Simulation summary

[DFT-HSE06] ordered Hf0.5Zr0.5O2 [Cmmm], interstitial Ti atom (Ti_i) (remark: a lower state may be missing; a charge may not be stable; the carriers may be the host's own; this method missed its lab check): lower limit of the stable charge states = -2 e
[DD-RSH-CAM] 4H-SiC [P63mc], interstitial N (remark: a lower state may be missing; this method missed its lab check): lower limit of the stable charge states = -1 e
[DD-RSH-CAM] rutile titanium dioxide [P42/mnm], Cr at the Ti position (Cr_Ti) (remark: this method missed its lab check): lower limit of the stable charge states = -2 e
[DFT-HSE06] aluminum nitride, Cr at the Al position (Cr_Al) (remark: this method missed its lab check): lower limit of the stable charge states = -2 e
[DD-RSH-CAM] ordered In0.125Al0.875N [Cm], interstitial O atom (O_i), alloy with an ordered atomic arrangement (remark: a lower state may be missing; this method missed its lab check): lower limit of the stable charge states = -2 e
[r2SCAN+rVV10 with HSE06 band edges] alpha-arsenic selenide, interstitial Ti atom (Ti_i) (remark: a lower state may be missing): lower limit of the stable charge states = -2 e
[DD-RSH-CAM] gallium phosphide, interstitial Ti atom (Ti_i) (remark: a lower state may be missing; this method missed its lab check): lower limit of the stable charge states = 0.00 e
[DD-RSH-CAM] monoclinic gallium(III) oxide, interstitial Ag atom (Ag_i) (remark: a lower state may be missing; a further charge may be stable; this method missed its lab check): lower limit of the stable charge states = 0.00 e